DFT results

Formula; Symmetry; Case; Theory; Volume [Å³/atom]
Ba3ZrHf2O9; P4/mmm; +1.5% [001] uniaxial strain; DFT-LDA; 14.2